Computed values

| Formula | System | Theory | Remark | Electronic energy of the singlet relative to the triplet [eV] |
|---|---|---|---|---|
| gaseous MoCl5(py)⁻ | triplet, anion of: pentachloro(pyridine)molybdenum | PBE0-D3(BJ)//ωB97X-D3(BJ) | the singlet is spin-contaminated, so the true gap is probably about twice this | 0.36 |